## Pd4Se (P-421c), (001) surface, 11.3 Å film
PBEsol results
mean distance to the nearest neighbour: 2.445 Å
distance between the film's outermost nuclei: 9.762 Å
shortest distance between two atoms: 2.412 Å

## Ca4PAsI2 (C2/m, #12)
PBE results
shortest distance between two atoms: 2.861 Å

## w-InN(10-10) surface, slab thickness = 6.1 Å
HSEsol results
ionization energy: 5.83 eV

## Al2CTe (R3m)
PBE results
elastic constant C44: 22.72 GPa

## BiSbSe2Te, two-dimensional (2D) nanosheet
LDA results
ionization energy: 5.87 eV

## NiAs-type PdSb(10-10) surface, slab thickness = 7.2 Å
PBE results
surface energy: 0.71 J/m²

## PtFeCo3Ni3 (C2/m, #12)
PET-OMat-S (machine-learned potential) results
volume: 11.7 Å³ per atom

## TaPbS2 (P63/mmc), neutral Pb vacancy, 32-atom cell, from the pure elements
PET-MAD-S 1.6 (machine-learned potential) results
remark: doubtful
formation energy: 0.75 eV

## ilmenite NiTiO3 (R-3), In substituting for Ti, 1 in 8
PBEsol results
largest spin moment on one atom: 1.467 μB

## W2Mo (Cmme), (110) surface, 5.1 Å film
r2SCAN results
remark: doubtful: it includes the strain energy of another functional's geometry
surface energy: 3.47 J/m²

## Ga3B2As4Sb(11-20) surface (R3m, #160), slab thickness = 5.8 Å
AM05 results
remark: doubtful: it includes the strain energy of another functional's geometry
surface energy: 0.40 J/m²

## zinc-blende FeN(110) surface, slab thickness = 10.5 Å
PBE results
remark: doubtful
mean distance to the nearest neighbour: 1.811 Å
distance between the film's outermost nuclei: 9.162 Å
shortest distance between two atoms: 1.759 Å